Compound	Case	Theory	Remark	Bare-surface work function Φ0 [eV]
clean Al(111)	ordered monolayer of the carboxylic acid C13H10O2 (R-COOH → RCOO* + ½ H2, R = biphenyl-4-yl), 4.84 molecules per nm², 2 per cell	r2SCAN+rVV10 on rev-vdW-DF2 geometries	not checked against measurements	4.16